Simulation summary

Co2C (Pnnm)
functional: r2SCAN
density ρ: 7.98 g/cm³
decomposition energy ΔE_d (compound minus competing phases): 251 meV atom⁻¹
E_coh: 5.44 eV/atom
N(E_F): 0.46 per eV per atom
lab value: density = 7.76 g/cm³